DFT results

- MgZn3STeSe2 (Pmm2): HSE06 (remark: doubtful: it includes the strain energy of another functional's geometry) mixing enthalpy with respect to Pmm2 MgZn3SSe3 and Pmm2 MgZn3STe3 13.49 meV atom⁻¹